DFT results

r2SCAN run on Mg2ScZrAu2In2 (P-4m2) finished: volumetric mass density = 8.370 g/cm3, mean nearest-neighbor separation = 2.952 angstrom, cell parameter a = 4.818 angstrom, c-axis length = 6.909 angstrom, average distance from the In site to its 8 nearest neighbors = 2.964 angstrom
HSE06 run on CsKPdBr4 (I-4m2) finished: volumetric mass density = 3.500 g/cm3, mean nearest-neighbor separation = 2.786 angstrom, cell parameter a = 7.784 angstrom, c-axis length = 9.364 angstrom, average distance from Cs to its 8 nearest neighbors = 3.626 angstrom, average distance from K to its 8 nearest neighbors = 3.626 angstrom
PBEsol run on AgPdH3 (P63/mmc) finished: volumetric mass density = 7.712 g/cm3, mean nearest-neighbor separation = 1.899 angstrom, cell parameter a = 4.533 angstrom, c-axis length = 5.260 angstrom, average distance from the Ag site to its 6 nearest neighbors = 2.267 angstrom
r2SCAN run on orthorhombic Zn4BeSe4Te (Imm2) finished: volumetric mass density = 5.230 g/cm3, mean nearest-neighbor separation = 2.426 angstrom, cell parameter a = 3.998 angstrom, unit-cell edge length b = 3.998 angstrom, c-axis length = 28.37 angstrom, average distance from the Be site to its 4 nearest neighbors = 2.316 angstrom
r2SCAN run on Sr3CaRh4Sn4 (I4mm) finished: volumetric mass density = 6.509 g/cm3, mean nearest-neighbor separation = 2.861 angstrom, cell parameter a = 6.402 angstrom, c-axis length = 14.81 angstrom, average distance from Sr to its 8 nearest neighbors = 3.306 angstrom, average distance from Ca to its 8 nearest neighbors = 3.195 angstrom
r2SCAN run on trigonal In2O3 (P31c) finished: volumetric mass density = 6.764 g/cm3, mean nearest-neighbor separation = 2.090 angstrom, cell parameter a = 7.464 angstrom, c-axis length = 5.651 angstrom, mean first-shell distance at the In site = 2.131 angstrom; vs experiment: In2O3 (phase not stated): density 7.179 g/cm³ (cubic)
HSE06 run on monoclinic Sn2Sr3Li4N6 (C2/m) finished: volumetric mass density = 4.701 g/cm3, mean nearest-neighbor separation = 2.127 angstrom, cell parameter a = 6.149 angstrom, unit-cell edge length b = 10.83 angstrom, c-axis length = 6.504 angstrom, lattice angle β of the conventional cell = 93.53 °
r2SCAN run on monoclinic HfSi3O8 (C2/m) finished: volumetric mass density = 6.108 g/cm3, mean nearest-neighbor separation = 1.805 angstrom, cell parameter a = 8.555 angstrom, unit-cell edge length b = 5.719 angstrom, c-axis length = 4.346 angstrom, lattice angle β of the conventional cell = 92.37 °
r2SCAN run on tetragonal MoBaSe4 (I4_1/a) finished: volumetric mass density = 4.679 g/cm3, mean nearest-neighbor separation = 2.490 angstrom, cell parameter a = 6.741 angstrom, c-axis length = 17.16 angstrom, average distance from the Ba site to its 8 nearest neighbors = 3.410 angstrom
r2SCAN run on rhombohedral Os4Si3Ge (R3) finished: volumetric mass density = 13.81 g/cm3, mean nearest-neighbor separation = 2.388 angstrom, cell parameter a = 6.750 angstrom, c-axis length = 8.388 angstrom, average distance from the Os site to its 13 nearest neighbors = 2.747 angstrom
r2SCAN run on ScCu3 (P63/mmc) finished: volumetric mass density = 6.905 g/cm3, mean nearest-neighbor separation = 2.575 angstrom, cell parameter a = 5.540 angstrom, c-axis length = 4.263 angstrom, average distance from the Cu site to its 12 nearest neighbors = 2.705 angstrom
r2SCAN run on orthorhombic AlTlSrTeSe3 (Aem2) finished: volumetric mass density = 5.146 g/cm3, mean nearest-neighbor separation = 2.609 angstrom, cell parameter a = 6.842 angstrom, unit-cell edge length b = 11.33 angstrom, c-axis length = 11.38 angstrom, average distance from the Tl site to its 4 nearest neighbors = 2.748 angstrom
r2SCAN run on triclinic In2Ga4N2Sb3As (P1) finished: volumetric mass density = 5.990 g/cm3, mean nearest-neighbor separation = 2.212 angstrom, cell parameter a = 6.880 angstrom, unit-cell edge length b = 6.909 angstrom, c-axis length = 6.922 angstrom, average distance from Sb to its 4 nearest neighbors = 2.674 angstrom
r2SCAN run on monoclinic Hg2Cd2Se3S (C2) finished: volumetric mass density = 6.570 g/cm3, mean nearest-neighbor separation = 2.597 angstrom, cell parameter a = 13.63 angstrom, unit-cell edge length b = 6.088 angstrom, c-axis length = 6.091 angstrom, lattice angle β of the conventional cell = 116.5 °
r2SCAN run on PtBr2 (P21/c) finished: volumetric mass density = 6.801 g/cm3, mean nearest-neighbor separation = 2.442 angstrom, cell parameter a = 6.141 angstrom, unit-cell edge length b = 8.698 angstrom, c-axis length = 6.612 angstrom, lattice angle β of the conventional cell = 101.0 °; vs experiment: PtBr2 (phase not stated): density 6.65 g/cm³ (298 K)
HSE06 run on monoclinic MnCaTe2O8 (C2/m) finished: volumetric mass density = 4.684 g/cm3, mean nearest-neighbor separation = 1.896 angstrom, cell parameter a = 8.164 angstrom, unit-cell edge length b = 6.135 angstrom, c-axis length = 6.788 angstrom, lattice angle β of the conventional cell = 94.16 °
r2SCAN run on monoclinic Sn3Mg2O8 (C2/m) finished: volumetric mass density = 5.473 g/cm3, mean nearest-neighbor separation = 2.035 angstrom, cell parameter a = 10.02 angstrom, unit-cell edge length b = 6.127 angstrom, c-axis length = 5.353 angstrom, lattice angle β of the conventional cell = 100.3 °
PBEsol run on YCuGa2Al4 (P4/mmm) finished: volumetric mass density = 4.748 g/cm3, mean nearest-neighbor separation = 2.546 angstrom, cell parameter a = 4.174 angstrom, c-axis length = 8.028 angstrom, average distance from the Cu site to its 8 nearest neighbors = 2.487 angstrom
r2SCAN run on hexagonal CuCNSe (P6_3mc) finished: volumetric mass density = 3.580 g/cm3, mean nearest-neighbor separation = 1.508 angstrom, cell parameter a = 4.016 angstrom, c-axis length = 11.19 angstrom, mean first-shell distance at the Se site = 1.823 angstrom
r2SCAN run on monoclinic WScN3 (P2_1/m) finished: volumetric mass density = 6.606 g/cm3, mean nearest-neighbor separation = 1.935 angstrom, cell parameter a = 5.471 angstrom, unit-cell edge length b = 3.329 angstrom, c-axis length = 7.572 angstrom, lattice angle β of the conventional cell = 99.20 °
r2SCAN run on CrPt5 (P4/mmm) finished: volumetric mass density = 18.94 g/cm3, mean nearest-neighbor separation = 2.716 angstrom, cell parameter a = 2.769 angstrom, c-axis length = 11.75 angstrom, average distance from the Pt site to its 12 nearest neighbors = 2.784 angstrom
r2SCAN run on orthorhombic PdAu3 (Pmm2) finished: volumetric mass density = 17.16 g/cm3, mean nearest-neighbor separation = 2.830 angstrom, cell parameter a = 2.889 angstrom, unit-cell edge length b = 4.769 angstrom, c-axis length = 4.898 angstrom, average distance from the Pd site to its 12 nearest neighbors = 2.877 angstrom
r2SCAN run on VZrTaO6 (P42nm) finished: volumetric mass density = 6.632 g/cm3, mean nearest-neighbor separation = 2.003 angstrom, cell parameter a = 4.742 angstrom, c-axis length = 9.334 angstrom, average distance from the Zr site to its 6 nearest neighbors = 2.098 angstrom
r2SCAN run on tetragonal AlAu2In (P4/mmm) finished: volumetric mass density = 12.13 g/cm3, mean nearest-neighbor separation = 2.898 angstrom, cell parameter a = 4.429 angstrom, c-axis length = 3.740 angstrom, average distance from the In site to its 8 nearest neighbors = 2.898 angstrom